V3Mn4Ga (Pmmm) was studied in GGA-PBEsol, where its density of states within about 0.2 eV of the Fermi level equals 0.625 states/eV per atom, its spin polarisation near the Fermi level equals -61.69 %, its largest spin moment on one atom equals 0.895 μB, its magnetocrystalline anisotropy (positive for an easy axis) equals -0.002 meV/atom, its magnetocrystalline anisotropy per volume (positive for an easy axis) equals -0.023 MJ/m³ and its orbital moment of the most magnetic element equals 0.019 μB.